Task: estimate the TPSS result for CsBe4P3 [P4/mmm].
Answer: calculated band gap 0.9 eV

Q: What does HISS give for orthorhombic calcium metagermanate perovskite (ε_biax = -1.5% in the (100) plane)?
A: The calculated band gap is 5.1 eV.

Q: What does GGA-PBEsol give for hexagonal lanthanum(III) oxide [P-3m1] (shear strain of +1.2% between the [0001] and [11-20] directions)?
A: The lowest zone-center optical phonon frequency (negative if imaginary) is 103.9 cm-1, the direction-averaged lattice contribution to the thermal conductivity at 300 K is 3.734 W/mK, the lattice thermal conductivity perpendicular to the c axis at 300 K is 3.842 W/mK, the lattice thermal conductivity in the c direction at 300 K is 3.516 W/mK and the isotopically pure lattice thermal conductivity κ_pure at 300 K, averaged over x, y and z is 3.735 W/mK.

Q: What does DFT-LDA give for Ba3Se2Te [P-3m1]?
A: The hole effective mass mh* harmonically averaged over directions is 0.431 m0, the shear modulus (VRH average) is 22.62 GPa, the Young's modulus (Voigt–Reuss–Hill average) is 57.25 GPa, the single-crystal elastic constant C11 is 69.04 GPa and the single-crystal elastic constant C12 is 21.65 GPa.

Q: What does HSE06+D3(BJ) give for Sn2PtPdS8 [P-1] (ε_biax = +1.2% in the (100) plane)?
A: The calculated band gap is 1.0 eV.

Q: What does EV93 give for PtK2SeS [C2/c] (remark: doubtful)?
A: The hole effective mass mh* harmonically averaged over directions is 1.643 m0.

Q: What does PET-OMat-S (machine-learned potential) give for Al3Co2Ni [P4/mmm]?
A: The formation enthalpy is -0.6 eV/atom.

Task: estimate the GGA-PBEsol result for Na7TaO6 [R3].
Answer: cell volume per atom 13 Å³ per atom

Q: What does r2SCAN meta-GGA give for HgMgBe2Se4 [I-4] (constrained to the Be2CdHgSe4 lattice)?
A: The mean distance to the closest neighbouring atom is 2.358 Å and the mean distance d_avg of the 4 nearest atoms from the Mg site is 2.590 Å.

Task: estimate the MACE-MPA-0 (machine-learned potential) result for Pb2CdSnSe4 [R3m] (remark: without LO-TO splitting).
Answer: highest-frequency Γ mode without LO–TO splitting 165 cm-1

Q: What does HISS give for CdBe3Se2Te2 [C2] (remark: doubtful: it includes the strain energy of another functional's geometry)?
A: The alloy formation enthalpy from the I-42d parent compounds Be2SeTe and Cd2SeTe is 49.70 meV/atom.

Task: estimate the r2SCAN+D3(BJ) result for Ga3Hg3Te2SeI3 [P31m].
Answer: average electron effective mass 0.14 m0

Task: estimate the r2SCAN meta-GGA result for Ba3S2Te [P-3m1] (remark: without LO-TO splitting).
Answer: highest-frequency Γ mode without LO–TO splitting 221 cm-1

Task: estimate the HSE06 hybrid DFT result for B3N2P [Imm2] (ε_biax = -1.5% in the (100) plane).
Answer: calculated lowest direct band-gap energy E_dir 1.753 eV

Q: What does r2SCAN meta-GGA give for NiMg2N2 [C2/m] ((001) plane strained biaxially by +3%, remaining dimensions unchanged)?
A: The lowest zone-center optical phonon frequency (negative if imaginary) is 140.1 cm-1.

Q: What does GGA-PBEsol give for ZnIn2Ba3 [P4/mmm]?
A: The ρλ along the c-axis is 20.84 10⁻¹⁶ Ω m², the Poisson's ratio (Hill) is 0.264, the longitudinal acoustic velocity (polycrystalline average) is 2.777 km s⁻¹, the transverse wave speed cT in a polycrystalline solid is 1.573 km s⁻¹ and the θD from elastic constants is 159.5 K.

Task: estimate the PET-MAD-S 1.6 (machine-learned potential) result for La3O4At [P4/mmm].
Answer: single-crystal elastic constant C44 21.27 GPa, Poisson's ratio (Hill) 0.248, longitudinal acoustic velocity (polycrystalline average) 3.677 km s⁻¹, transverse wave speed cT in a polycrystalline solid 2.128 km s⁻¹ and θD from elastic constants 253.7 K

Q: What does r2SCAN meta-GGA give for RuIr [P4/nmm] (on the lattice of RuNi)?
A: The D(E) averaged from about 0.2 eV below to about 0.2 eV above EF is 0.719 states/eV per atom, the average vF is 7.645 10⁵ m/s, the Drude ħω_p (rms average over x, y and z) is 11.00 eV, the ab-plane unscreened plasma frequency is 11.43 eV, the c-axis unscreened plasma energy is 10.09 eV and the mean ρ0 × λ over crystal directions is 3.791 10⁻¹⁶ Ω m².

Q: What does r2SCAN meta-GGA give for In3Ti5 [Cmmm]?
A: The cell volume per atom is 19 Å³ per atom.

Q: What does GGA-PBEsol give for Ga2AgLiTe4 [I-4] (uniaxial strain ε = +3.6% along [110])?
A: The lowest zone-center optical phonon frequency (negative if imaginary) is 34.80 cm-1.

Q: What does PET-OMat-S (machine-learned potential) give for LiMgHgAs [F-43m]?
A: The lowest zone-center optical phonon frequency (negative if imaginary) is 67.37 cm-1.

Q: What does r2SCAN meta-GGA give for Al2GaIn2Sb5 [Imm2]?
A: The hole effective mass mh* harmonically averaged over directions is 0.109 m0.

Task: estimate the PBEsol+D3(BJ) result for AuRbO2 [C2/m].
Answer: average electron effective mass 0.89 m0

Task: estimate the r2SCAN+D3(BJ) result for CdSrNBr [R-3m].
Answer: calculated band gap 1.4 eV